{"formula": "ordered Mg2Si0.5Ge0.5O4", "sg": "#26", "xc": "rigid-ion Morse (force field)", "transverse speed of sound in a polycrystal [km/s]": 3.927, "elastic Debye temperature [K]": 589.0}
{"formula": "Al1 Co3 Hf3 In2 Ir3", "sg": "#44", "xc": "PBEsol", "energy of formation [eV per atom]": -0.6}
{"formula": "AlBSb2", "sg": "I-42d", "xc": "HSEsol", "hole mass (harmonic mean over directions) [m_e]": 0.327}
{"formula": "(111)-oriented In2 Pd1 surface", "sg": "#225", "case": "film 14.7 angstroms in thickness", "xc": "HSE06", "work function [eV]": 4.1}
{"formula": "(110)-oriented Al1 Rh2 Ta1 surface", "sg": "#123", "case": "film 6.1 angstroms in thickness", "xc": "HSE03", "calculated band gap [eV]": 0.0}
{"formula": "Sc2TiZnN", "sg": "P4/mmm", "case": "neutral N interstitial, 30-atom cell, from the pure elements", "xc": "r2SCAN+rVV10", "defect formation energy [eV]": -2.8}
{"formula": "As1 La2 Se1", "sg": "#123", "xc": "HSEsol", "density of states within about 0.4 eV of the Fermi level [states/eV per atom]": 0.301}
{"formula": "Au5 Bi1 Mg1", "sg": "#123", "case": "v_Au (q = 0) defect (10-fold site), 28-atom simulation cell", "xc": "PBEsol", "density of states within about 0.4 eV of the Fermi level [states/eV per atom]": 0.375}
{"formula": "Ba2 Mn1 Se6 Ti1", "case": "(10-10) film, ca. 12 Å thick, outermost selenium exchanged for sulfur", "xc": "HISS", "net moment [μB per atom]": 0.3}
{"formula": "SrHN", "sg": "I4mm", "xc": "HLE17", "mean electron mass [electron masses]": 0.38}
{"formula": "Ag1 Cu2 In4", "sg": "#42", "xc": "PBEsol", "density of states within about 0.4 eV of the Fermi level [states/eV per atom]": 0.372}
{"formula": "Al2 Ga1 Te3", "sg": "#12", "case": "sheet, 2 ML", "xc": "rVV10", "cleavage energy [J/m²]": 0.3}